Compound; Symmetry; Method; Remark; Result
Rb2TlRuCl6; I4/m; r2SCAN+rVV10; -; atomic volume 28.9 Å³/atom
GaCr; R3̄m; r²SCAN; -; "mean Cr Bader volume 12.7 Å³; mean Ga Bader volume 17.1 Å³"
TaZr₃Te₈; R3̄m; r2SCAN+rVV10; -; worst-axis resistivity scaling figure of merit ρ_0 × λ 193 ×10⁻¹⁶ Ω m²
Na2EuSiO4; I-42m; r²SCAN; -; saturation magnetization 0.79 T
Cs2ZnO2; P21/c; r²SCAN; -; "energy above the convex hull 0.0 meV atom⁻¹; cohesive energy per atom 3.14 eV atom⁻¹; density 5.07 g cm⁻³"
FeNbO₄ (iron(III) niobate); Pna2₁; r2SCAN+U; -; "electron effective mass m_e* along the a direction 5.3 m_0; electron effective mass along [010] 6.5 m_0; electron effective mass along c 6.5 m_0"
tetragonal Cr₅Si₃; -; r²SCAN; -; "reflectivity at 450 nm 50 %; reflectivity at 550 nm 52 %; reflectivity at 633 nm 55 %; reflectivity at 650 nm 56 %"
CdK₂GeBr₆; R3; HSE; -; "theoretical minimum direct band gap 3.10 eV; theoretical SOC-corrected band gap 2.44 eV"
VO₂Te; C2/m; r2SCAN+U+rVV10; -; DOS at the Fermi level 0.30 per eV per atom
HgAgPS₃; Cc; r2SCAN shifted to the HSE06 gap; -; "refractive index in the long-wavelength limit 2.75; ε_inf 7.54; index of refraction at 589 nm 3.09; long-wavelength birefringence 0.239; birefringence at a wavelength of 589 nm 0.367; lowest photon energy with direct absorption coefficient α_dir ≥ 1 μm⁻¹ 2.41 eV"
Co₈HfMg₃; R3m; r²SCAN; -; DOS at the Fermi level 0.85 per eV per atom
GaIn₂Te₄; I4̄2m; r2SCAN+rVV10; -; "Te 5s orbital occupancy per atom 1.7; centre of gravity of the occupied Te 5s states with respect to the Fermi energy -11.99 eV; Te 5p orbital occupancy per atom 4.2; centre of gravity of the occupied Te 5p states with respect to the Fermi energy -3.49 eV"
MnP2O7; P-1; r2SCAN+U; -; K_0 82 GPa
La₂AsS; P4/mmm; r2SCAN+rVV10; -; "ε_1 at 633 nm 5.2; imaginary dielectric function ε_2(633 nm) 3.1"
RhMgSrGe₂; I4̄m2; r²SCAN; -; "reflection dip wavelength λ_dip 620 nm; R_min at the reflectivity dip 36 %"
La₅As₄Te; C2/m; r2SCAN+rVV10; metallic, and in good metals electrons carry most of the heat; "B/G ratio 1.67; longitudinal elastic wave velocity (v_l) 4.51 km s⁻¹; transverse sound velocity 2.60 km s⁻¹; mean acoustic wave velocity 2.89 km s⁻¹; characteristic Debye temperature Θ 276 K; minimum lattice thermal conductivity 0.56 W/mK"